Simulation summary

Compound & Symmetry & Case & Method & Remark & Single-grain lattice thermal conductivity κ$_{l}$ (a axis, 100 nm grain) [W/(m K)] & Lattice thermal conductivity along the b axis within a single 100 nm grain [W/(m K)] & Lattice thermal conductivity along the c axis within a single 100 nm grain [W/(m K)] \\
\hline
Hf2Se3S & Pmn21 & at 300 K & r²SCAN+rVV10 & - & 6.1 & 5.3 & 0.75 \\
monoclinic GeSiS$_{3}$ & P2$_{1}$/c, No. 14 & at 300 kelvin & r²SCAN+rVV10 & - & 0.77 & 0.82 & 2.5 \\
CaGeO$_{3}$ garnet & - & at 600 kelvin & DFT-r2SCAN & - & 2.4 & 2.4 & 2.4 \\
orthorhombic MgSr$_{2}$As$_{2}$ & Cmc2$_{1}$, No. 36 & at 300 kelvin & r²SCAN+rVV10 & - & 2.5 & 1.2 & 2.0 \\
rhombohedral ordered ZnTe$_{0.5}$Se$_{0.5}$ & R3m, No. 160 & at 600 kelvin & r²SCAN+rVV10 & - & 3.4 & 3.4 & 3.0 \\
rhombohedral Al$_{2}$Zn$_{3}$SeS$_{5}$ & R3, No. 146 & at 600 kelvin & DFT-r2SCAN & - & 2.5 & 2.5 & 2.2 \\
tetragonal SnCaS$_{2}$F & P4/nmm, No. 129 & at 300 kelvin & r²SCAN+rVV10 & metallic, and in good metals electrons carry most of the heat; the lattice part leaves out scattering by electrons, so may be too high & 5.0 & 5.0 & 0.50 \\
K5Li2EuF10 & Pnma & at 300 K & DFT-r2SCAN & - & 0.90 & 0.97 & 1.1 \\
rhombohedral MnBi$_{3}$Ag$_{3}$Se$_{8}$ & R-3m, No. 166 & at 300 kelvin & r²SCAN+rVV10 & metallic, and in good metals electrons carry most of the heat; the lattice part leaves out scattering by electrons, so may be too high & 0.89 & 0.89 & 0.64 \\
orthorhombic NbTaMgO$_{6}$ & P2$_{1}$2$_{1}$2, No. 18 & at 600 kelvin & DFT-r2SCAN & - & 3.2 & 2.1 & 2.3 \\
orthorhombic CrCaSrF$_{7}$ & Pnma, No. 62 & at 300 kelvin & r²SCAN+U & - & 1.2 & 1.2 & 1.4 \\
tetragonal GdSF & P4/nmm, No. 129 & at 300 kelvin & DFT-r2SCAN & - & 4.0 & 4.0 & 3.0 \\
monoclinic P$_{2}$Se & P2$_{1}$/m, No. 11 & at 300 kelvin & r²SCAN+rVV10 & - & 3.0 & 14 & 0.93 \\
orthorhombic WMg$_{3}$N$_{4}$ & Pmn2$_{1}$, No. 31 & at 600 kelvin & DFT-r2SCAN & - & 9.3 & 6.8 & 11 \\
hexagonal TiMn$_{3}$O$_{8}$ & P6$_{3}$mc, No. 186 & at 300 kelvin & r²SCAN+U & - & 11 & 11 & 7.1 \\
monoclinic TiMg$_{3}$SrN$_{4}$ & Cm, No. 8 & at 600 kelvin & DFT-r2SCAN & - & 2.9 & 5.2 & 2.6 \\
SrGa2O4 & P21/c & at 600 K & DFT-r2SCAN & - & 1.0 & 1.1 & 1.0 \\
monoclinic AlCa$_{2}$GeP & P2$_{1}$/m, No. 11 & at 300 kelvin & DFT-r2SCAN & - & 1.3 & 2.3 & 1.2 \\
orthorhombic Ho$_{2}$S$_{3}$ & Pnma, No. 62 & at 600 kelvin & DFT-r2SCAN & - & 1.3 & 1.8 & 1.2 \\
tetragonal ZnGeP$_{2}$ & P-4m2, No. 115 & at 600 kelvin & DFT-r2SCAN & - & 11 & 11 & 8.2 \\
trigonal SnGd$_{2}$I$_{2}$ & P-3m1, No. 164 & at 600 kelvin & r²SCAN+rVV10 & - & 1.9 & 1.9 & 0.24 \\
monoclinic SmK$_{2}$P$_{2}$S$_{7}$ & C2, No. 5 & at 300 kelvin & r²SCAN+rVV10 & - & 0.61 & 0.59 & 0.35 \\
triclinic Sr$_{3}$Si$_{2}$B$_{6}$O$_{16}$ & P-1, No. 2 & at 300 kelvin & DFT-r2SCAN & - & 4.0 & 2.3 & 4.3 \\
monoclinic PdP$_{2}$O$_{7}$ & P2$_{1}$/c, No. 14 & at 300 kelvin & DFT-r2SCAN & - & 3.5 & 3.5 & 4.8 \\